DFT results

V3Mo [Immm] / MACE-MPA-0 (machine-learned potential) / atomic volume 14.0 Å3/atom
Bi2Se2Te [R3m], atomically thin sheet, 1 layer / HISS / effective mass of electrons 0.13 m_e
RbIrPoO6 [P312] / r2SCAN / lattice parameter along the a axis 5.426 angstrom / lattice constant c 6.285 angstrom
orthorhombic SrHfO3 [Pnma], magnesium incorporated on the hafnium sublattice, 1 in 8 / r2SCAN / net spin magnetization integrated over the cell 2 μ_B / maximum site-projected spin moment 0.320 μ_B